Simulation summary

As$_{2}$GaLiRb$_{2}$ (Ibam) by r²SCAN+rVV10 => average Bader volume per Rb atom 29.3 Å^3, average Bader volume per Li atom 4.0 Å^3, average Bader volume per Ga atom 16.2 Å^3, average Bader volume per As atom 40.1 Å^3
AlCOSc (R-3m) by r2SCAN meta-GGA => average Bader volume per Sc atom 8.8 Å^3, average Bader volume per Al atom 4.2 Å^3, average Bader volume per C atom 19.4 Å^3, average Bader volume per O atom 14.0 Å^3